| formula | system | method | remark | result |
|---|---|---|---|---|
| amorphous In-Zn oxide (In:Zn = 5:1) | In atom (bonded to 5 O; 3.72 Å from the defect) at interstitial H (charge -1; as a hydroxyl; nearest metals Zn at 2.2 Å, In at 2.3 Å, In at 2.6 Å, In at 2.8 Å and In at 3.4 Å) | LAK on r2SCAN geometries | such values missed their lab check, which had only other elements; a learned potential made the glass; it may ionize in a larger cell; metals trap two of the electrons, and in HSE06 such forms are almost never as stable as charge +1 | ¹¹⁵In quadrupolar coupling constant C_Q 255 MHz |
| a-InGaZnO (In:Ga:Zn = 1:3:6) | In atom (neighbours O at 2.10, 2.20, 2.25 and 2.27 Å; H at 1.78 Å; nearest metal Zn at 2.95 Å; 1.78 Å from the defect) at an O vacancy holding one H (charge -1; as H on metal; the missing O was bonded to 1 In, 1 Ga and 2 Zn; nearest metals Zn at 1.5 Å, Ga at 1.7 Å, Zn at 2.0 Å, In at 2.6 Å and Ga at 3.5 Å) | r²SCAN | such values missed their lab check, which had only other elements; a learned potential made the glass; metals trap two of the electrons, and in HSE06 such forms are almost never as stable as charge +1 | ¹¹⁵In quadrupolar coupling constant C_Q -350 MHz; electric-field-gradient (EFG) asymmetry η 0.46 |
| a-InZnO (In:Zn = 2:1) | In atom (bonded to 6 O; 3.75 Å from the defect) at an O vacancy holding one H (charge +1; as H on metal; the missing O was bonded to 2 In and 1 Zn; nearest metals Zn at 1.8 Å, In at 2.1 Å, In at 2.6 Å, In at 3.7 Å and Zn at 3.8 Å) | LAK on r2SCAN geometries | such values missed their lab check, which had only other elements; a learned potential made the glass; includes a lasting rearrangement of the glass; the sign means little, as η is near 1 | ¹¹⁵In quadrupolar coupling constant C_Q 303 MHz |
| a-InGaZnO (In:Ga:Zn = 5:1:3) | In atom (bonded to 6 O; 3.95 Å from the defect) at an O vacancy holding one H (charge +1; as H on metal; the missing O was bonded to 2 In and 2 Zn; nearest metals Zn at 1.8 Å, In at 2.2 Å, In at 2.2 Å, Zn at 2.9 Å and Zn at 3.5 Å) | r²SCAN | such values missed their lab check, which had only other elements; a learned potential made the glass | ¹¹⁵In quadrupolar coupling constant C_Q -137 MHz; electric-field-gradient (EFG) asymmetry η 0.76 |
| a-InZnO (In:Zn = 1:2) | In atom (bonded to 5 O at 2.10 to 2.20 Å), defect-free, melt-quenched sample 6 | r²SCAN | such values missed their lab check, which had only other elements; a learned potential made the glass; the sign means little, as η is near 1 | ¹¹⁵In quadrupolar coupling constant C_Q 98 MHz; electric-field-gradient (EFG) asymmetry η 0.95 |
| InGaZnO4 (amorphous, quench rate = 270 K/ps) | In atom (bonded to 6 O; 3.76 Å from the defect) (the higher in coupling of 2 such) at an O vacancy with one H 4.6 Å away (charge +1; as H on metal; the missing O was bonded to 1 In and 3 Zn; the metals nearest to the vacant site are Zn at 1.9 Å, Zn at 2.3 Å, In at 2.6 Å, Zn at 2.9 Å and Ga at 3.2 Å) | r²SCAN | such values missed their lab check, which had only other elements; a learned potential made the glass; includes a lasting rearrangement of the glass | ¹¹⁵In quadrupolar coupling constant C_Q -99 MHz; electric-field-gradient (EFG) asymmetry η 0.29 |
| a-InGaO (In:Ga = 1:1) | In atom (bonded to 5 O; 3.57 Å from the defect) at an O vacancy holding one H (charge +1; as H on metal; the missing O was bonded to 1 In and 2 Ga; nearest metals Ga at 1.9 Å, In at 2.3 Å, Ga at 2.8 Å, In at 3.5 Å and In at 3.6 Å) | HSE06 on r2SCAN geometries | such values missed their lab check, which had only other elements; a learned potential made the glass | ¹¹⁵In quadrupolar coupling constant C_Q 438 MHz |
| a-InGaZnO (In:Ga:Zn = 4:1:1) | In atom (bonded to 6 O; 3.07 Å from the defect) at an O vacancy holding one H (charge -1; as H on metal; the missing O was bonded to 3 In; nearest metals In at 1.4 Å, In at 2.2 Å, In at 2.6 Å, In at 3.6 Å and Ga at 3.8 Å) | LAK on r2SCAN geometries | such values missed their lab check, which had only other elements; a learned potential made the glass; metals trap two of the electrons, and in HSE06 such forms are almost never as stable as charge +1; includes a lasting rearrangement of the glass | ¹¹⁵In quadrupolar coupling constant C_Q 233 MHz |
| a-InGaO (In:Ga = 3:1) | In atom (neighbours O at 2.06, 2.16, 2.23 and 2.27 Å; H at 1.87 Å; nearest metal In at 3.13 Å; 1.87 Å from the defect) at an O vacancy with one H 2.3 Å away (charge -1; as H on metal; the missing O was bonded to 3 In; the metals nearest to the vacant site are In at 1.3 Å, In at 2.0 Å, In at 2.5 Å, In at 3.7 Å and In at 3.8 Å) | r²SCAN | such values missed their lab check, which had only other elements; a learned potential made the glass; the structure isn't a minimum in HSE06; it may ionize in a larger cell; metals trap two of the electrons, and in HSE06 such forms are almost never as stable as charge +1; the sign means little, as η is near 1 | ¹¹⁵In quadrupolar coupling constant C_Q 283 MHz; electric-field-gradient (EFG) asymmetry η 0.90 |
| a-InGaZnO (In:Ga:Zn = 1:4:1) | In atom (bonded to 6 O at 2.12 to 2.42 Å), defect-free, melt-quenched sample 3 | HSE06 on r2SCAN geometries | such values missed their lab check, which had only other elements; a learned potential made the glass | ¹¹⁵In quadrupolar coupling constant C_Q -110 MHz |
| a-InGaO (In:Ga = 2:1) | In atom (bonded to 6 O; 3.86 Å from the defect) at an O vacancy holding one H (charge -1; as H on metal; the missing O was bonded to 2 In and 2 Ga; nearest metals In at 1.9 Å, Ga at 1.9 Å, Ga at 2.1 Å, In at 2.6 Å and Ga at 3.5 Å) | r²SCAN | such values missed their lab check, which had only other elements; a learned potential made the glass; metals trap two of the electrons, and in HSE06 such forms are almost never as stable as charge +1 | ¹¹⁵In quadrupolar coupling constant C_Q 168 MHz; electric-field-gradient (EFG) asymmetry η 0.18 |
| amorphous In-Ga-Zn oxide (In:Ga:Zn = 10:1:1) | In atom (bonded to 6 O; 2.81 Å from the defect) at interstitial H (charge +1; as a hydroxyl; nearest metals In at 2.8 Å, In at 2.9 Å, In at 2.9 Å, In at 3.0 Å and In at 3.0 Å) | r²SCAN | such values missed their lab check, which had only other elements; a learned potential made the glass; includes a lasting rearrangement of the glass | ¹¹⁵In quadrupolar coupling constant C_Q -309 MHz; electric-field-gradient (EFG) asymmetry η 0.78 |
| In2O3 in the amorphous state | In atom (bonded to 6 O; 2.86 Å from the defect) at an O vacancy holding two H (charge +2; as one H on metal and a hydroxyl; the missing O was bonded to 3 In; nearest metals In at 2.2 Å, In at 2.3 Å, In at 2.4 Å, In at 3.2 Å and In at 3.2 Å) | r²SCAN | such values missed their lab check, which had only other elements; a learned potential made the glass | ¹¹⁵In quadrupolar coupling constant C_Q 196 MHz; electric-field-gradient (EFG) asymmetry η 0.85 |
| a-InGaO (In:Ga = 1:5) | In atom (bonded to 5 O at 2.06 to 2.33 Å), defect-free, melt-quenched sample 7 | r²SCAN | such values missed their lab check, which had only other elements; a learned potential made the glass | ¹¹⁵In quadrupolar coupling constant C_Q 200 MHz; electric-field-gradient (EFG) asymmetry η 0.62 |
| a-InZnO (In:Zn = 1:1) | In atom (with a share of the trapped electrons; neighbours O at 2.12, 2.13, 2.14 and 2.24 Å; nearest metal Zn at 2.66 Å; 3.12 Å from the defect) at interstitial H (charge -1; as a hydroxyl; nearest metals In at 2.5 Å, In at 2.7 Å, In at 2.8 Å, In at 2.8 Å and In at 3.1 Å) | r²SCAN | such values missed their lab check, which had only other elements; a learned potential made the glass; it may ionize in a larger cell; metals trap two of the electrons, and in HSE06 such forms are almost never as stable as charge +1 | ¹¹⁵In quadrupolar coupling constant C_Q -148 MHz; electric-field-gradient (EFG) asymmetry η 0.89 |
| a-InGaO (In:Ga = 1:2) | In atom (bonded to 7 O; 3.56 Å from the defect) at an O vacancy (charge +2; the missing O was bonded to 2 Ga; nearest metals Ga at 2.2 Å, Ga at 2.7 Å, Ga at 2.9 Å, In at 3.4 Å and In at 3.5 Å) | HSE06 on r2SCAN geometries | such values missed their lab check, which had only other elements; a learned potential made the glass | ¹¹⁵In quadrupolar coupling constant C_Q -55 MHz |
| a-InGaZnO (In:Ga:Zn = 2:1:1) | In atom (bonded to 6 O at 2.11 to 2.29 Å), defect-free, melt-quenched sample 8 | r²SCAN | such values missed their lab check, which had only other elements; a learned potential made the glass | ¹¹⁵In quadrupolar coupling constant C_Q 240 MHz; electric-field-gradient (EFG) asymmetry η 0.61 |
| a-InGaZnO (In:Ga:Zn = 3:1:1) | In atom (bonded to 6 O at 2.12 to 2.30 Å), defect-free, melt-quenched sample 7 | r²SCAN | such values missed their lab check, which had only other elements; a learned potential made the glass | ¹¹⁵In quadrupolar coupling constant C_Q 223 MHz; electric-field-gradient (EFG) asymmetry η 0.45 |
| a-InGaZnO (In:Ga:Zn = 3:2:1) | In atom (bonded to 6 O; 3.34 Å from the defect) at an O vacancy holding one H (charge -1; as H on metal; the missing O was bonded to 2 In and 1 Ga; nearest metals In at 1.9 Å, In at 2.1 Å, Ga at 2.4 Å, Ga at 3.3 Å and Ga at 3.4 Å) | HSE06 on r2SCAN geometries | such values missed their lab check, which had only other elements; a learned potential made the glass; it may ionize in a larger cell; metals trap two of the electrons, and in HSE06 such forms are almost never as stable as charge +1 | ¹¹⁵In quadrupolar coupling constant C_Q -210 MHz |
| a-InGaZnO (In:Ga:Zn = 5:1:6) | In atom (bonded to 5 O; 2.04 Å from the defect) at an O vacancy with one H 2.7 Å away (charge -1; as H on metal; the missing O was bonded to 1 In and 3 Zn; the metals nearest to the vacant site are Zn at 1.6 Å, Zn at 1.8 Å, In at 2.0 Å, Zn at 2.2 Å and Zn at 3.1 Å) | r²SCAN | such values missed their lab check, which had only other elements; a learned potential made the glass; it may ionize in a larger cell; metals trap two of the electrons, and in HSE06 such forms are almost never as stable as charge +1 | ¹¹⁵In quadrupolar coupling constant C_Q 256 MHz; electric-field-gradient (EFG) asymmetry η 0.78 |
| amorphous In-Ga-Zn oxide (In:Ga:Zn = 1:3:2) | In atom (bonded to 5 O; 3.89 Å from the defect) at an O vacancy (charge 0; the missing O was bonded to 1 In, 1 Ga and 2 Zn; nearest metals In at 1.5 Å, Zn at 1.8 Å, Ga at 2.0 Å, Zn at 2.5 Å and Ga at 3.6 Å) | LAK on r2SCAN geometries | such values missed their lab check, which had only other elements; a learned potential made the glass | ¹¹⁵In quadrupolar coupling constant C_Q 220 MHz |
| a-InZnO (In:Zn = 1:3) | In atom (bonded to 6 O; to 5 O without the defect; 2.43 Å from the defect) at an O vacancy (charge +2; the missing O was bonded to 2 In and 1 Zn; nearest metals In at 2.4 Å, In at 2.4 Å, Zn at 2.7 Å, Zn at 3.0 Å and Zn at 3.4 Å) | LAK on r2SCAN geometries | such values missed their lab check, which had only other elements; a learned potential made the glass | ¹¹⁵In quadrupolar coupling constant C_Q 214 MHz |
| a-InGaZnO (In:Ga:Zn = 2:1:2) | In atom (bonded to 5 O; 3.54 Å from the defect) at an O vacancy holding two H (charge 0; as two H on metals; the missing O was bonded to 1 In, 1 Ga and 1 Zn; nearest metals Ga at 1.7 Å, Zn at 2.1 Å, In at 2.2 Å, Zn at 3.4 Å and Ga at 3.5 Å) | HSE06 on r2SCAN geometries | such values missed their lab check, which had only other elements; a learned potential made the glass | ¹¹⁵In quadrupolar coupling constant C_Q -297 MHz |
| a-InGaZnO (In:Ga:Zn = 2:1:3) | In atom (neighbours O at 2.15, 2.17, 2.23, 2.24 and 2.26 Å; H at 1.74 Å; nearest metal Zn at 3.00 Å; 1.74 Å from the defect) at an O vacancy holding one H (charge -1; as H on metal; the missing O was bonded to 1 In, 1 Ga and 1 Zn; nearest metals Zn at 1.7 Å, Ga at 1.7 Å, In at 2.3 Å, In at 2.8 Å and Zn at 3.2 Å) | HSE06 on r2SCAN geometries | such values missed their lab check, which had only other elements; a learned potential made the glass; it may ionize in a larger cell; metals trap two of the electrons, and in HSE06 such forms are almost never as stable as charge +1 | ¹¹⁵In quadrupolar coupling constant C_Q -353 MHz; electric-field-gradient (EFG) asymmetry η 0.31 |